Calculated properties

crystal, space group, case, theory, remark, quadrupole coupling eQVzz/h of ¹⁷O [MHz]
monoclinic ZrO2, P21/c, "F on O's site next to Ti on Zr's site, charge -1, spin 1, on the O site with 3 Zr at a mean 2.09 Å, about C1 symmetry, nucleus: O with 3 Zr at 2.12 to 2.20 Å and 1 Ti at 2.29 Å, 2.29 Å from the atom with the most spin", DD-PBE0 on HSE06 geometries, "the sign means little, as η is near 1", -0.72